Simulation summary

We ran DFT-r2SCAN on RbLuF4 in Cmcm and found that its V/N is 20.0 A^3/atom.